DFT results

Formula	Space group	System	Theory	Volume [A^3/atom]
TiTaSi$_{4}$	P2/c, No. 13	+0.75% biaxial strain parallel to (100)	r²SCAN	14.4
VBaO$_{3}$	Cmmm, No. 65	-	PBEsol	11.8
LiNbO3-type zinc metastannate	-	-	vdW-DF	12.2
Sn$_{4}$S$_{3}$Se	Pmm2, No. 25	-	rev-vdW-DF2	24.8